Calculated properties

Formula & System & Method & Remark & Electron affinity from the bulk CBM at the positive polar surface [eV] & Electron affinity from the bulk CBM at the negative polar surface [eV] \\
\hline
a free-standing (001) film of 8 cation layers cut from polar orthorhombic (Pca21) Hf0.5Zr0.5O2 & polar axis c, Hf and Zr in alternate planes, with 1 × (OH⁻ added on the positive face and H⁺ added on the negative face) per 26 Å² cell & one-shot HSE06 on r2SCAN+rVV10 orbitals and geometries & not checked against measurements; sensitive to the arrangement of H; the k-mesh can miss a band edge & 1.83 & 1.55 \\